DFT results

crystal, symmetry, case, method, result
monoclinic Ru2GeSi, "P21, No. 4", uniaxial [001] strain of +0.8%, PBEsol, lattice constant a 4.741 Å; lattice constant b 4.750 Å; lattice constant c 4.808 Å; density 9.291 g/cm³; mean distance to the nearest neighbour 2.412 Å; shortest distance from Ru to its first shell of neighbours 2.396 Å
WMoTe4, P-3m1, -0.75% biaxial strain in the (0001) plane, rev-vdW-DF2, lattice constant a 3.508 Å; lattice constant c 28.28 Å; density 8.707 g/cm³; mean distance to the nearest neighbour 2.729 Å; shortest distance from W to its first shell of neighbours 2.732 Å; longest distance from W to its first shell of neighbours 2.733 Å